Simulation summary

crystal; space group; functional; result
Cr2 I1 O4 P1; #14; r2SCAN+U; "I 5p PDOS per atom integrated over occupied states 5.5; centroid of the occupied I 5p PDOS (E_VBM = 0) -2.44 eV"
Be2 Ge1 P4 Si1; #82; r2SCAN meta-GGA; energy offset between the first and second valence bands 0.00 eV
Rh1 Si2; #64; r2SCAN meta-GGA; "reflectance (λ = 450 nm) 35 %; reflectance (λ = 550 nm) 39 %; reflectance (λ = 633 nm) 46 %; reflectance (λ = 650 nm) 48 %"
CaIrGe2Si; I4mm; r2SCAN meta-GGA; "Im ε_inter at ħω = 3 eV 14; Im ε_inter at ħω = 5 eV 8.6"